Simulation summary

[HSE06] Ga4Sb2SnTe (I-42m): HSE06 hole complexity factor = 1.6, m_h* in the lightest direction (HSE06) = 0.33 m_0, HSE06 hole effective mass along the heaviest direction = 0.33 m_0, smallest HSE06 direct gap between the top two valence bands near the band edge = 0.00 eV, assured N_v*K* for holes (HSE06) = 1.6, assured hole density-of-states effective mass (HSE06) = 0.46 m_0
[HSE06] Ga2SrTe4 (Cccm): HSE06 hole complexity factor = 1.7, m_h* in the lightest direction (HSE06) = 0.20 m_0, HSE06 hole effective mass along the heaviest direction = 1.55 m_0, smallest HSE06 direct gap between the top two valence bands near the band edge = 0.00 eV, assured N_v*K* for holes (HSE06) = 1.7, assured hole density-of-states effective mass (HSE06) = 0.65 m_0
[HSE06] AsInTeZn (R3m): HSE06 hole complexity factor = 1.4, m_h* in the lightest direction (HSE06) = 0.49 m_0, HSE06 hole effective mass along the heaviest direction = 0.51 m_0, smallest HSE06 direct gap between the top two valence bands near the band edge = 0.03 eV, assured N_v*K* for holes (HSE06) = 1.4, assured hole density-of-states effective mass (HSE06) = 0.61 m_0
[HSE06] CdAl4Sb4S (R3m): HSE06 hole complexity factor = 1.7, m_h* in the lightest direction (HSE06) = 0.20 m_0, HSE06 hole effective mass along the heaviest direction = 9.42 m_0, smallest HSE06 direct gap between the top two valence bands near the band edge = 0.21 eV, assured N_v*K* for holes (HSE06) = 1.7, assured hole density-of-states effective mass (HSE06) = 0.43 m_0
[HSE06] Sb2Sn2Te5 (P-3m1): HSE06 hole complexity factor = 5.8, m_h* in the lightest direction (HSE06) = 0.23 m_0, HSE06 hole effective mass along the heaviest direction = 0.99 m_0, smallest HSE06 direct gap between the top two valence bands near the band edge = 0.24 eV, assured N_v*K* for holes (HSE06) = 5.8, assured hole density-of-states effective mass (HSE06) = 1.02 m_0
[HSE06] BeGeP2 (I-42d): HSE06 hole complexity factor = 1.7, m_h* in the lightest direction (HSE06) = 0.42 m_0, HSE06 hole effective mass along the heaviest direction = 0.47 m_0, smallest HSE06 direct gap between the top two valence bands near the band edge = 0.03 eV, assured N_v*K* for holes (HSE06) = 1.7, assured hole density-of-states effective mass (HSE06) = 0.62 m_0
[HSE06] Ca2P2Se6 (P21/c): HSE06 hole complexity factor = 2.6, m_h* in the lightest direction (HSE06) = 1.07 m_0, HSE06 hole effective mass along the heaviest direction = 3.35 m_0, smallest HSE06 direct gap between the top two valence bands near the band edge = 0.05 eV, assured N_v*K* for holes (HSE06) = 2.2, assured hole density-of-states effective mass (HSE06) = 2.76 m_0
[HSE06] BaCuLaTe3 (Pnma): HSE06 hole complexity factor = 1.0, m_h* in the lightest direction (HSE06) = 0.50 m_0, HSE06 hole effective mass along the heaviest direction = 0.80 m_0, smallest HSE06 direct gap between the top two valence bands near the band edge = 0.02 eV, assured N_v*K* for holes (HSE06) = 1.0, assured hole density-of-states effective mass (HSE06) = 0.63 m_0
[HSE06] orthorhombic CdP2: HSE06 hole complexity factor = 2.2, m_h* in the lightest direction (HSE06) = 0.49 m_0, HSE06 hole effective mass along the heaviest direction = 1.32 m_0, smallest HSE06 direct gap between the top two valence bands near the band edge = 0.08 eV, assured N_v*K* for holes (HSE06) = 2.2, assured hole density-of-states effective mass (HSE06) = 1.04 m_0
[HSE06] Cd2HgMgSe4 (I-42m): HSE06 hole complexity factor = 1.6, m_h* in the lightest direction (HSE06) = 0.79 m_0, HSE06 hole effective mass along the heaviest direction = 0.81 m_0, smallest HSE06 direct gap between the top two valence bands near the band edge = 0.01 eV, assured N_v*K* for holes (HSE06) = 1.6, assured hole density-of-states effective mass (HSE06) = 1.11 m_0
[HSE06] HfSSe2 (P21/m): HSE06 hole complexity factor = 2.2, m_h* in the lightest direction (HSE06) = 0.81 m_0, smallest HSE06 direct gap between the top two valence bands near the band edge = 0.04 eV, assured N_v*K* for holes (HSE06) = 2.2, assured hole density-of-states effective mass (HSE06) = 2.90 m_0
[HSE06] AgDyTe2 (P-421m) (remark: without spin-orbit coupling): HSE06 hole complexity factor = 0.9, m_h* in the lightest direction (HSE06) = 0.36 m_0, HSE06 hole effective mass along the heaviest direction = 0.49 m_0, smallest HSE06 direct gap between the top two valence bands near the band edge = 0.13 eV, assured N_v*K* for holes (HSE06) = 0.9, assured hole density-of-states effective mass (HSE06) = 0.42 m_0
[HSE06] AgAsIn2Te2 (I-4m2): HSE06 hole complexity factor = 0.6, m_h* in the lightest direction (HSE06) = 0.31 m_0, HSE06 hole effective mass along the heaviest direction = 0.54 m_0, smallest HSE06 direct gap between the top two valence bands near the band edge = 0.12 eV, assured N_v*K* for holes (HSE06) = 0.6, assured hole density-of-states effective mass (HSE06) = 0.27 m_0
[HSE06] AgCuGa2Se2Te2 (C2): HSE06 hole complexity factor = 1.0, m_h* in the lightest direction (HSE06) = 0.25 m_0, HSE06 hole effective mass along the heaviest direction = 0.82 m_0, smallest HSE06 direct gap between the top two valence bands near the band edge = 0.07 eV, assured N_v*K* for holes (HSE06) = 1.0, assured hole density-of-states effective mass (HSE06) = 0.42 m_0
[HSE06] Cd2SnSiP4 (I-4): HSE06 hole complexity factor = 1.6, m_h* in the lightest direction (HSE06) = 0.49 m_0, HSE06 hole effective mass along the heaviest direction = 0.67 m_0, smallest HSE06 direct gap between the top two valence bands near the band edge = 0.04 eV, assured N_v*K* for holes (HSE06) = 1.6, assured hole density-of-states effective mass (HSE06) = 0.82 m_0
[HSE06] Ag2In2STe3 (C2): HSE06 hole complexity factor = 1.0, m_h* in the lightest direction (HSE06) = 0.25 m_0, HSE06 hole effective mass along the heaviest direction = 0.97 m_0, smallest HSE06 direct gap between the top two valence bands near the band edge = 0.04 eV, assured N_v*K* for holes (HSE06) = 1.0, assured hole density-of-states effective mass (HSE06) = 0.45 m_0
[HSE06] Ga2GeTe (I-42d): HSE06 hole complexity factor = 0.9, m_h* in the lightest direction (HSE06) = 0.31 m_0, HSE06 hole effective mass along the heaviest direction = 0.36 m_0, smallest HSE06 direct gap between the top two valence bands near the band edge = 0.06 eV, assured N_v*K* for holes (HSE06) = 0.9, assured hole density-of-states effective mass (HSE06) = 0.30 m_0
[HSE06] Cd2Se3Zn (Imm2): HSE06 hole complexity factor = 1.0, m_h* in the lightest direction (HSE06) = 0.45 m_0, HSE06 hole effective mass along the heaviest direction = 1.01 m_0, smallest HSE06 direct gap between the top two valence bands near the band edge = 0.02 eV, assured N_v*K* for holes (HSE06) = 1.0, assured hole density-of-states effective mass (HSE06) = 0.66 m_0
[HSE06] HfN3Ta (Pnma): HSE06 hole complexity factor = 1.1, m_h* in the lightest direction (HSE06) = 0.35 m_0, HSE06 hole effective mass along the heaviest direction = 1.14 m_0, smallest HSE06 direct gap between the top two valence bands near the band edge = 0.52 eV, assured N_v*K* for holes (HSE06) = 1.1, assured hole density-of-states effective mass (HSE06) = 0.57 m_0
[HSE06] AsN3Th3 (R3m): HSE06 hole complexity factor = 1.2, m_h* in the lightest direction (HSE06) = 0.46 m_0, HSE06 hole effective mass along the heaviest direction = 2.56 m_0, smallest HSE06 direct gap between the top two valence bands near the band edge = 0.22 eV, assured N_v*K* for holes (HSE06) = 1.2, assured hole density-of-states effective mass (HSE06) = 0.72 m_0
[HSE06] zincblende GeSi: HSE06 hole complexity factor = 2.2, m_h* in the lightest direction (HSE06) = 0.31 m_0, HSE06 hole effective mass along the heaviest direction = 0.31 m_0, smallest HSE06 direct gap between the top two valence bands near the band edge = 0.00 eV, assured N_v*K* for holes (HSE06) = 2.2, assured hole density-of-states effective mass (HSE06) = 0.52 m_0
[HSE06] ZnTe (F-43m): HSE06 hole complexity factor = 2.0, m_h* in the lightest direction (HSE06) = 0.45 m_0, HSE06 hole effective mass along the heaviest direction = 0.45 m_0, smallest HSE06 direct gap between the top two valence bands near the band edge = 0.00 eV, assured N_v*K* for holes (HSE06) = 2.0, assured hole density-of-states effective mass (HSE06) = 0.72 m_0
[HSE06] BaCuS3Sc (Cmcm): HSE06 hole complexity factor = 1.1, m_h* in the lightest direction (HSE06) = 0.40 m_0, HSE06 hole effective mass along the heaviest direction = 1.79 m_0, smallest HSE06 direct gap between the top two valence bands near the band edge = 0.09 eV, assured N_v*K* for holes (HSE06) = 1.1, assured hole density-of-states effective mass (HSE06) = 0.81 m_0
[HSE06] Zn3BeSe4 (I-42m): HSE06 hole complexity factor = 1.1, m_h* in the lightest direction (HSE06) = 0.67 m_0, HSE06 hole effective mass along the heaviest direction = 0.68 m_0, smallest HSE06 direct gap between the top two valence bands near the band edge = 0.03 eV, assured N_v*K* for holes (HSE06) = 1.1, assured hole density-of-states effective mass (HSE06) = 0.73 m_0
[HSE06] InS3Si (P-31m): HSE06 hole complexity factor = 5.3, m_h* in the lightest direction (HSE06) = 0.63 m_0, HSE06 hole effective mass along the heaviest direction = 2.32 m_0, smallest HSE06 direct gap between the top two valence bands near the band edge = 0.30 eV, assured N_v*K* for holes (HSE06) = 5.3, assured hole density-of-states effective mass (HSE06) = 3.71 m_0
[HSE06] Ba2GaTe5Y (Cmc21): HSE06 hole complexity factor = 0.9, m_h* in the lightest direction (HSE06) = 0.34 m_0, HSE06 hole effective mass along the heaviest direction = 0.89 m_0, smallest HSE06 direct gap between the top two valence bands near the band edge = 0.07 eV, assured N_v*K* for holes (HSE06) = 0.9, assured hole density-of-states effective mass (HSE06) = 0.50 m_0
[HSE06] HgCd4S5 (R3m): HSE06 hole complexity factor = 2.8, m_h* in the lightest direction (HSE06) = 0.70 m_0, HSE06 hole effective mass along the heaviest direction = 46.55 m_0, smallest HSE06 direct gap between the top two valence bands near the band edge = 0.00 eV, assured N_v*K* for holes (HSE06) = 2.8, assured hole density-of-states effective mass (HSE06) = 2.10 m_0
[HSE06] Ga3InN4 (Cm): HSE06 hole complexity factor = 1.4, m_h* in the lightest direction (HSE06) = 0.53 m_0, HSE06 hole effective mass along the heaviest direction = 2.49 m_0, smallest HSE06 direct gap between the top two valence bands near the band edge = 0.05 eV, assured N_v*K* for holes (HSE06) = 1.4, assured hole density-of-states effective mass (HSE06) = 1.32 m_0
[HSE06] BSe3Tl (Cc): HSE06 hole complexity factor = 1.3, m_h* in the lightest direction (HSE06) = 0.70 m_0, HSE06 hole effective mass along the heaviest direction = 2.79 m_0, smallest HSE06 direct gap between the top two valence bands near the band edge = 0.53 eV, assured N_v*K* for holes (HSE06) = 1.3, assured hole density-of-states effective mass (HSE06) = 1.25 m_0
[HSE06] wurtzite-stannite CdCu2GeS4 (Pmn21): HSE06 hole complexity factor = 1.2, m_h* in the lightest direction (HSE06) = 0.52 m_0, HSE06 hole effective mass along the heaviest direction = 1.70 m_0, smallest HSE06 direct gap between the top two valence bands near the band edge = 0.06 eV, assured N_v*K* for holes (HSE06) = 1.2, assured hole density-of-states effective mass (HSE06) = 1.07 m_0
[HSE06] Tl2HgSnSe4 (I-42m): HSE06 hole complexity factor = 1.3, m_h* in the lightest direction (HSE06) = 0.35 m_0, HSE06 hole effective mass along the heaviest direction = 1.36 m_0, smallest HSE06 direct gap between the top two valence bands near the band edge = 1.00 eV, assured N_v*K* for holes (HSE06) = 1.3, assured hole density-of-states effective mass (HSE06) = 0.54 m_0
[HSE06] Ag3F6Zn (P21/c) (remark: without spin-orbit coupling): HSE06 hole complexity factor = 0.6, m_h* in the lightest direction (HSE06) = 13.25 m_0, smallest HSE06 direct gap between the top two valence bands near the band edge = 0.00 eV, assured N_v*K* for holes (HSE06) = 0.6, assured hole density-of-states effective mass (HSE06) = 12.40 m_0